LaLuO3 (lanthanum lutetium oxide) in P-3m1, neutral V_{Lu}, relative to the pure elements, supercell of 30 atoms by PBEsol => formation energy 12.3 eV
HgInGaSe4 in C2 by PBEsol => volume 27 Å^3/atom
TaW, (100) film, with a thickness of about 11 Å by PBEsol => density of states N(E) averaged over approximately EF ± 0.2 eV 1.064 states/eV per atom
HfTi4N5 in Immm by PET-MAD-S 1.6 (machine-learned potential) (remark: without LO-TO splitting) => highest phonon wavenumber at q = 0 (without LO–TO splitting) 584 cm-1
TiGeSi in P2/c, (001) surface, 8.6 Å film by MACE-MPA-0 (machine-learned potential) => E_surf 1.5 J m⁻²
ordered GaP0.4As0.6 in Cm, Al_{Ga} (site 1 of 5), 1-in-15 replacement by PBEsol => lattice constant a 6.823 angstrom, unit cell dimension b 3.941 angstrom, lattice parameter c 16.23 angstrom, average distance from the dopant site to its 4 nearest neighbors 2.411 angstrom, volume change per atom 0.118 %
Cd2ZnS3 in I-4m2, (1 0 0)-oriented surface, 8.1 Å thick layer by PBE => avg. NN distance rNN 2.413 angstrom, film thickness (nucleus to nucleus) 6.543 angstrom, minimum distance between any two atoms 2.312 angstrom
monoclinic zirconium dioxide, La_{Zr}, 1-in-8 replacement by LDA => lattice constant a 5.195 angstrom, unit cell dimension b 5.240 angstrom, lattice parameter c 5.300 angstrom, average distance from the dopant site to its 7 nearest neighbors 2.355 angstrom, volume change per atom 4.511 %
TiO2 (titanium dioxide) in I41/amd, Al_{Ti}, biaxial ε∥ = +2.4% on (001), doping level 1/8 by PBEsol+U => net μ_spin per cell 1 μB, max. atomic spin moment ms 0.126 μB
Mg3SeTe2 in P63mc, In substituting for Mg (next to 1 Se and 3 Te), 1 in 18 by PBE (remark: doubtful) => net μ_spin per cell 0.334 μB, max. atomic spin moment ms 0.076 μB
Ge3N4 (germanium nitride) in I-43d, Bi_{Ge}, 1-in-12 replacement by SCAN => max. atomic spin moment ms 0.147 μB
InAlCO in P3m1, (11-20)-oriented surface, 8.5 Å thick layer by PBE (remark: doubtful: it includes the strain energy of another functional's geometry) => E_surf 1.1 J m⁻²